Simulation summary

At the the RPA on formation and cohesion (on r²SCAN's orbitals) level, zirconium carbosulfide MAX phase shows an E_coh (RPA) of 6.98 eV/atom.